compound	space group	functional	remark	Si5Ge3Sn2–Si5C3Sn2 mixing energy (Cm endmembers as reference) [meV per atom]
CGe2Si5Sn2	#8	rSCAN	doubtful: it includes the strain energy of another functional's geometry	36.62